DFT-HSE06 run on cubic Ru2AlSi (Fm-3m), under uniaxial strain of +1% in the [110] direction, other dimensions fixed finished: average DOS within approximately ±0.2 eV of the Fermi level = 0.217 states/eV per atom, average vF = 10.41 10⁵ m/s, strain energy Es = 1.600 meV per atom, σ_uniaxial (tensile > 0) = 4.195 GPa
DFT-PBEsol run on orthorhombic Mg3CdO4 (Imm2) finished: computed lowest direct bandgap = 1.993 eV
DFT-r2SCAN run on tetragonal Cs3RbN6Cl2 (P4) finished: electron band mass = 0.79 m_e
r2SCAN+rVV10 run on B2 IrGa finished: computed band gap = 0.00 eV
DFT-r2SCAN run on orthorhombic Hf2TiRu3Fe3Sn3 (Imm2), in the Hf2TiRu3Fe3Ge3 lattice finished: nearest-neighbor distance averaged over all atoms = 2.588 Å, mean radius of the first coordination shell around the tin site = 2.748 Å
MACE-MPA-0 (machine-learned potential) run on hexagonal YNi3Zn2 (P6/mmm) finished: volume = 14.8 Å3/atom
DFT-PBEsol run on tetragonal Mg2SnSiP4 (I-4) finished: mh* (harmonic average over directions) = 0.426 m_e, isotropic shear modulus μ (Hill approximation) = 29.03 GPa, Young's modulus (Voigt–Reuss–Hill average) = 76.22 GPa, elastic constant C11 = 100.3 GPa, elastic constant C12 = 51.65 GPa
r2SCAN+rVV10 run on monoclinic CdAu2F8 (C2/m), in the MgAu2F8 lattice finished: lowest optical phonon frequency at Γ (imaginary shown as negative) = -65.17 cm-1
DFT-r2SCAN run on tetragonal YRh3P (I4mm) finished: K0 = 182 GPa
PET-OMat-S (machine-learned potential) run on monoclinic B4N3P (Pm) finished: Debye characteristic temperature from elastic data = 1440 K
DFT-HSE06 run on rhombohedral CuGaC4P3N (R3m) finished: computed band gap = 4.06 eV
PET-MAD-S 1.6 (machine-learned potential) run on CdZn3W4O16 (P2), -1% biaxial strain in the (100) plane finished: strain energy Es = 1.469 meV per atom, average in-plane stress (σxx + σyy)/2 (tensile > 0) = -2.167 GPa
SCAN+rVV10 run on β-MgAgSb (P4/nmm), +2.25% biaxial strain in the (100) plane, other dimensions held finished: average DOS within approximately ±0.2 eV of the Fermi level = 0.127 states/eV per atom, strain energy Es = 10.24 meV per atom, average in-plane stress (σxx + σyy)/2 (tensile > 0) = 3.133 GPa
AM05 run on rhombohedral InGa4P3Sb2 (R3m) finished: volume = 24.6 Å3/atom
HISS run on Pd3MgO6 (Cmmm) finished: computed lowest direct bandgap = 1.864 eV
GW (G0W0@r2SCAN) run on rhombohedral BaCN2 (R-3m), under biaxial strain of -1% in the (0001) plane finished: computed band gap = 4.73 eV